1. Zr3Sc3Rh4In6 [Amm2]: GAM electronic density of states near the Fermi level (within about 0.4 eV) 0.653 states/eV per atom
2. Yb₂Eu₂Bi₂O [#139]: PBEsol (remark: 4f moments left out) magnetic moment 2.00 Bohr magnetons per atom
3. Cr₂Se₂ClI [#25]: TM (remark: doubtful: it includes the strain energy of another functional's geometry) formation enthalpy -0.76 eV/atom
4. C₄H₁₂I₄N₂ [#2], at p = 9 GPa: TASK hole effective mass (harmonic mean over directions) 1.097 m_0